compound; space group; case; method; remark; E_f [eV]
Zr3TaC2N2; R-3m; neutral N-on-C antisite, 32-atom cell, from the pure elements; PET-MAD-S 1.6 (machine-learned potential); -; -1.27
trigonal CaMgIn; P31m, #157; neutral calcium-on-magnesium antisite (Ca_Mg), vs. pure elements, 27 atoms/cell; GGA-PBEsol; -; 0.16
tetragonal Cs2CuMnCl6; I4/mmm, #139; neutral cesium vacancy (V_Cs), vs. pure elements, 30 atoms/cell; r²SCAN; doubtful; 4.77
orthorhombic ordered Cd0.5Hg0.5S0.5Se0.5; Pmn2_1, #31; neutral sulfur vacancy (V_S), vs. pure elements, 32 atoms/cell; HSE; -; 1.77
BaCaBiBr; R-3m; neutral Bi vacancy, 32-atom cell, from the pure elements; GGA-PBEsol; -; 3.47
tetragonal Y2Ir4CuP3; P-4m2, #115; neutral yttrium vacancy (V_Y), vs. pure elements, 40 atoms/cell; HSE; doubtful: it includes the strain energy of another functional's geometry; 4.75
Ti2SiAsTe2; -; neutral tellurium vacancy (V_Te) in a sheet, vs. pure elements, 24 atoms/cell; vdW-DF-cx; doubtful: it includes the strain energy of another functional's geometry; 2.58
AuSnSb; P3m1; neutral Sn-on-Au antisite, 27-atom cell, from the pure elements; OFR2; doubtful: it includes the strain energy of another functional's geometry; 0.40
tetragonal Y2IrNiB2N2; P-4m2, #115; neutral boron-on-nickel antisite (B_Ni), vs. pure elements, 32 atoms/cell; DFT-LDA; doubtful: it includes the strain energy of another functional's geometry; 2.23
tetragonal ordered SrZn2Ge0.5Si1.5; P-4m2, #115; neutral hydrogen interstitial (H_i), vs. pure elements, 30 atoms/cell; SevenNet-l3i5 (machine-learned potential); -; 0.41
cubic TiAl7; Fm-3m, #225; neutral aluminum vacancy (V_Al) (next to 10 Al and 2 Ti), 32-atom cell, Ti-rich growth conditions; DFT-LDA; doubtful: it includes the strain energy of another functional's geometry; 0.81
Sn3GeO8; Cm; neutral Sn vacancy (site 1 of 3), 36-atom cell, from the pure elements; r2SCAN+D3(BJ); doubtful: it includes the strain energy of another functional's geometry; 12.21